HSEsol gives Cu_Pd in rhombohedral Pd3AuSn2Sb6 in R-3, #148 (1 in every 6 substituted) a density of states within about 0.4 eV of the Fermi level of 0.365 states/eV per atom. AM05 predicts that a neutral Ru-on-Hf antisite (13-fold site) in Hf6RuAl2 in P-62m (27-atom cell) has a density of states within about 0.4 eV of the Fermi level of 0.915 states/eV per atom. DFT-r2SCAN predicts that Zr_Y in monoclinic YRh2PtB in P2/m, #10 (1 in every 6 substituted) has a density of states within about 0.4 eV of the Fermi level of 0.320 states/eV per atom. DFT-PBEsol predicts that Au_Pd (site 3 of 4) in tetragonal WPd9Zn2 in P4/mmm, #123 (x_Au = 2.78%) has a density of states within about 0.4 eV of the Fermi level of 0.658 states/eV per atom.